Calculated properties

Q: What does HSE06 ΔSCF on r2SCAN+rVV10 geometries give for a C atom (bonded to 2 C and S) of intact adsorbed PhSH on dried non-crystalline SiO2 with strained, surface-exposed Si and free OH at an areal density of 1.4 nm⁻² (coverage 0.69 per nm²) (remark: its lab check passed, but had no case like this; one small patch, and a learned potential made the glass; the surface is metastable, as it has a lower form)?
A: The C 1s core ionization energy (relative to the vacuum level of the surface with no adsorbate, calibrated using one experimental peak) is 291.81 eV.